compound; space group; theory; remark; highest Γ-point phonon frequency [cm^-1]
intermetallic RuAgCu₂; P3m1; r2SCAN meta-GGA; without LO-TO splitting; 241